DFT results

When tetragonal YRh2P2 (space group P4/nmm) is calculated with PBEsol+DMFT, the theoretical band gap is 0.0 eV.
We ran AM05 on orthorhombic Li5MnPt6 (space group Immm) (FM state) and found that its density of states within about 0.4 eV of the Fermi level is 0.477 states/eV per atom, its spin polarisation near the Fermi level is 22.46 % and its largest spin moment on one atom is 3.482 μB.
We ran r2SCAN on YBiO4 (space group I41/amd) (on the lattice of YVO4) and found that its hole mass (harmonic mean over directions) is 0.471 m_e.
We ran HSE06 on triclinic SrCa7Ni4 (space group P1) ((100) in-plane biaxial strain of +1.5%) and found that its volume is 31 Å³ per atom.
We ran SevenNet-0 (machine-learned potential) on NbVPt14 (space group Imm2) and found that its shear modulus (Hill average) is 45.85 GPa, its Young's modulus (Hill average) is 129.6 GPa, its Poisson's ratio (Hill average) is 0.414, its longitudinal speed of sound in a polycrystal is 4.050 km/s, its transverse speed of sound in a polycrystal is 1.553 km/s and its elastic Debye temperature is 209.4 K.
We ran PBEsol on Co6Ag2FeNi (space group Amm2) and found that its magnetic moment is 1.3 μB per atom.
When orthorhombic IrCo5Ni (space group Cmcm) is calculated with MACE-MPA-0 (machine-learned potential), the bulk modulus is 220 GPa.
When CsBiCl6 (space group R-3m) is calculated with HSE06, the formation energy is -1.0 eV per atom.